First-principles data

With r2SCAN+rVV10, we obtain for anatase-type TiO₂ with Ti-site co-doping by 2 Ga and 1 W per 16 formula units (lowest arrangement found, stress-free, space group P-4m2) (remark: not checked against measurements) a mean bond length of Ti of 1.944 Å, a shortest bond of Ti of 1.895 Å, an effective coordination number of Ti of 5.9, a largest displacement of Ti from its ideal site of 0.09 Å, a mean bond length of Ga of 1.967 Å and a shortest bond of Ga of 1.928 Å.
With r2SCAN+rVV10, we obtain for rutile TiO₂–SnO₂ with (001) superlattice ordering (5 and 1 cation planes in turn, stress-free, space group Cmcm) (remark: not checked against measurements; the rutile cell can't hold a distortion that may lower it) a mean bond length of Ti of 1.956 Å, a shortest bond of Ti of 1.897 Å, an effective coordination number of Ti of 5.9, a largest displacement of Ti from its ideal site of 0.10 Å, a mean bond length of Sn of 2.048 Å and a shortest bond of Sn of 2.040 Å.
With r2SCAN+rVV10, we obtain for rutile-structured TiO₂ with 2 scandium substituted for titanium and 1 missing oxygen atom per 8 formula units (lowest arrangement found, (110) film clamped to the lattice of IrO2, space group Imm2) (remark: not checked against measurements; for one orientation of the dopants) a mean bond length of Ti of 1.899 Å, a shortest bond of Ti of 1.766 Å, an effective coordination number of Ti of 4.9, a largest displacement of Ti from its ideal site of 0.41 Å, a mean bond length of Sc of 2.108 Å and a shortest bond of Sc of 2.085 Å.
With r2SCAN+rVV10, we obtain for (La + V)-doped rutile TiO₂ (8-f.u. cell, Ti sites substituted with 1 La and 1 V) (lowest arrangement found, stress-free, space group P1) (remark: not checked against measurements; the rutile cell is partly reconstructed) a mean bond length of Ti of 1.909 Å, a shortest bond of Ti of 1.765 Å, an effective coordination number of Ti of 5, a largest displacement of Ti from its ideal site of 0.57 Å, a mean bond length of La of 2.380 Å and a shortest bond of La of 2.313 Å.
With r2SCAN+rVV10, we obtain for anatase TiO2 with 2 Ga for Ti and 1 O vacancy in 16 formula units (lowest arrangement found, stress-free, space group P2/m) (remark: not checked against measurements) a mean bond length of Ti of 1.935 Å, an effective coordination number of Ti of 5.8, a mean bond length of Ga of 1.919 Å and an effective coordination number of Ga of 5.
Calculations on the α-PbO₂ phase of TiO₂ with 2 indium in place of titanium and 1 oxygen vacancy per 8 formula units (lowest arrangement found, stress-free, space group P1) with r2SCAN+rVV10 (remark: not checked against measurements; the α-PbO2-type cell is partly reconstructed; the α-PbO2-type cell's phonons weren't tested) yield a mean bond length of Ti of 1.924 Å, an effective coordination number of Ti of 5.2, a mean bond length of In of 2.196 Å and an effective coordination number of In of 6.3.
With r2SCAN+rVV10, we obtain for tantalum- and nitrogen-doped TiO₂ of the α-PbO₂ type (1 Ta in place of titanium and 1 N in place of oxygen in 16 formula units) (lowest arrangement found, stress-free, space group P1) (remark: not checked against measurements; the α-PbO2-type cell's phonons weren't tested) a mean bond length of Ti of 1.944 Å, an effective coordination number of Ti of 5.6, a mean bond length of Ta of 1.983 Å and an effective coordination number of Ta of 5.7.
Calculations on Zn-doped anatase TiO₂ with 1 Zn on the Ti sublattice and 2 H at interstitial sites per 8 f.u. (lowest arrangement found, stress-free, space group P1) with r2SCAN+rVV10 (remark: not checked against measurements) yield a mean bond length of Ti of 1.944 Å, a shortest bond of Ti of 1.845 Å, an effective coordination number of Ti of 5.8, a largest displacement of Ti from its ideal site of 0.13 Å, a mean bond length of Zn of 2.060 Å and a shortest bond of Zn of 2.019 Å.
Calculations on rutile TiO₂–SiO₂ with (001) superlattice ordering (1 and 3 cation planes in turn, stress-free, space group Cmmm) with r2SCAN+rVV10 (remark: not checked against measurements) yield a mean bond length of Ti of 1.916 Å, a shortest bond of Ti of 1.904 Å, an effective coordination number of Ti of 6, a largest displacement of Ti from its ideal site of 0.00 Å, a mean bond length of Si of 1.790 Å and a shortest bond of Si of 1.757 Å.
With r2SCAN+rVV10, we obtain for Er-doped anatase TiO₂ with 1 Er on the Ti sublattice and 1 H at interstitial sites per 8 f.u. (lowest arrangement found, stress-free, space group Cm) (remark: not checked against measurements) a mean bond length of Ti of 1.940 Å, an effective coordination number of Ti of 5.7, a mean bond length of Er of 2.188 Å, an effective coordination number of Er of 5.8, a mean bond length of H of 0.972 Å and an effective coordination number of H of 1.
Calculations on rutile-type TiO₂ with 1 La and 1 Ta substituted on the Ti sublattice per 16-formula-unit cell (lowest arrangement found, stress-free, space group P1) with r2SCAN+rVV10 (remark: not checked against measurements; the rutile cell is partly reconstructed; the rutile cell can't hold a distortion that may lower it) yield a mean bond length of Ti of 1.949 Å, a shortest bond of Ti of 1.834 Å, an effective coordination number of Ti of 5.6, a largest displacement of Ti from its ideal site of 0.24 Å, a mean bond length of Ta of 1.980 Å and a shortest bond of Ta of 1.904 Å.
Calculations on rutile-phase TiO₂ ((001) film at -3% biaxial strain, space group P42/mnm) with r2SCAN+rVV10 (remark: not checked against measurements) yield a mean bond length of Ti of 1.935 Å, a shortest bond of Ti of 1.912 Å, an effective coordination number of Ti of 6, a largest displacement of Ti from its ideal site of 0.00 Å and a largest displacement of O from its ideal site of 0.01 Å.
Calculations on anatase-type TiO₂ with Ti-site co-doping by 2 Mg and 4 Ta per 12 formula units (lowest arrangement found, stress-free, space group P-1) with r2SCAN+rVV10 (remark: not checked against measurements) yield a mean bond length of Ti of 1.952 Å, an effective coordination number of Ti of 5.9, a mean bond length of Ta of 1.970 Å, an effective coordination number of Ta of 5.9, a mean bond length of Mg of 2.043 Å and an effective coordination number of Mg of 5.9.
Calculations on Dy-substituted anatase TiO₂ with 2 Dy on the Ti sublattice and 1 vacancy on the O sublattice per 12 f.u. (lowest arrangement found, stress-free, space group P1) with r2SCAN+rVV10 (remark: not checked against measurements; the anatase cell is partly reconstructed) yield a mean bond length of Ti of 1.914 Å, a shortest bond of Ti of 1.798 Å, an effective coordination number of Ti of 5.1, a largest displacement of Ti from its ideal site of 0.67 Å, a mean bond length of Dy of 2.295 Å and a shortest bond of Dy of 2.159 Å.
With r2SCAN+rVV10, we obtain for an anatase TiO₂ supercell of 16 formula units with 1 Sc substituting for Ti and 1 F for O (lowest arrangement found, stress-free, space group Pmm2) (remark: not checked against measurements) a mean bond length of Ti of 1.942 Å, a shortest bond of Ti of 1.837 Å, an effective coordination number of Ti of 5.9, a largest displacement of Ti from its ideal site of 0.12 Å, a mean bond length of Sc of 2.070 Å and a shortest bond of Sc of 2.009 Å.
Calculations on anatase TiO2 with 1 Sc for Ti and 1 Ta for Ti in 16 formula units (lowest arrangement found, stress-free, space group Pmm2) with r2SCAN+rVV10 (remark: not checked against measurements) yield a mean bond length of Ti of 1.948 Å, a shortest bond of Ti of 1.881 Å, an effective coordination number of Ti of 5.9, a largest displacement of Ti from its ideal site of 0.10 Å, a mean bond length of Sc of 2.046 Å and a shortest bond of Sc of 2.010 Å.
With r2SCAN+rVV10, we obtain for rutile TiO₂–SnO₂ with (100) superlattice ordering (1 and 3 cation planes in turn, stress-free, space group P2) (remark: not checked against measurements) a mean bond length of Ti of 1.948 Å, a shortest bond of Ti of 1.870 Å, an effective coordination number of Ti of 5.3, a largest displacement of Ti from its ideal site of 0.18 Å, a mean bond length of Sn of 2.055 Å and a shortest bond of Sn of 2.048 Å.
With r2SCAN+rVV10, we obtain for anatase TiO2 with 1 La for Ti and 1 F for O in 16 formula units (lowest arrangement found, stress-free, space group Pm) (remark: not checked against measurements) a mean bond length of Ti of 1.937 Å, a shortest bond of Ti of 1.723 Å, an effective coordination number of Ti of 5.7, a largest displacement of Ti from its ideal site of 0.29 Å, a mean bond length of La of 2.342 Å and a shortest bond of La of 2.288 Å.
With r2SCAN+rVV10, we obtain for anatase-type TiO₂ with Ti-site co-doping by 2 Al and 2 Sb per 8 formula units (lowest arrangement found, stress-free, space group C2/m) (remark: not checked against measurements) a mean bond length of Ti of 1.947 Å, a shortest bond of Ti of 1.883 Å, an effective coordination number of Ti of 5.9, a largest displacement of Ti from its ideal site of 0.06 Å, a mean bond length of Al of 1.903 Å and a shortest bond of Al of 1.855 Å.
With r2SCAN+rVV10, we obtain for rutile TiO₂–HfO₂ with (001) superlattice ordering (5 and 1 cation planes in turn, stress-free, space group C2/m) (remark: not checked against measurements; the rutile cell can't hold a distortion that may lower it) a mean bond length of Ti of 1.956 Å, a shortest bond of Ti of 1.897 Å, an effective coordination number of Ti of 5.9, a largest displacement of Ti from its ideal site of 0.11 Å, a mean bond length of Hf of 2.063 Å and a shortest bond of Hf of 2.057 Å.
With r2SCAN+rVV10, we obtain for Al-substituted anatase TiO₂ with 2 Al on the Ti sublattice and 1 vacancy on the O sublattice per 16 f.u. (one quasi-random cell, stress-free, space group P1) (remark: not checked against measurements) a mean bond length of Ti of 1.932 Å, an effective coordination number of Ti of 5.7, a mean bond length of Al of 1.868 Å and an effective coordination number of Al of 5.5.
With r2SCAN+rVV10, we obtain for Mg-substituted anatase TiO₂ with 1 Mg on the Ti sublattice and 1 vacancy on the O sublattice per 16 f.u. (lowest arrangement found, stress-free, space group Pm) (remark: not checked against measurements) a mean bond length of Ti of 1.931 Å, an effective coordination number of Ti of 5.7, a mean bond length of Mg of 2.028 Å and an effective coordination number of Mg of 4.9.
Calculations on rutile TiO₂–SiO₂ with (100) superlattice ordering (3 and 1 cation planes in turn, stress-free, space group P2/m) with r2SCAN+rVV10 (remark: not checked against measurements) yield a mean bond length of Ti of 1.942 Å, a shortest bond of Ti of 1.901 Å, an effective coordination number of Ti of 5.9, a largest displacement of Ti from its ideal site of 0.11 Å, a mean bond length of Si of 1.813 Å and a shortest bond of Si of 1.763 Å.
With r2SCAN+rVV10, we obtain for rutile-phase TiO₂ ((001) film strained 50% of the way to the lattice of RhO2, space group P42/mnm) (remark: not checked against measurements) a mean bond length of Ti of 1.946 Å, a shortest bond of Ti of 1.946 Å, an effective coordination number of Ti of 6, a largest displacement of Ti from its ideal site of 0.00 Å and a largest displacement of O from its ideal site of 0.01 Å.